Simulation summary

1. Ga₂PbBr₆ (R3): HSE06+D3 (remark: without LO-TO splitting) highest-frequency Γ mode without LO–TO splitting 314 1/cm
2. Hf3Cu (P4/mmm): PBEsol (remark: without LO-TO splitting) highest-frequency Γ mode without LO–TO splitting 161 1/cm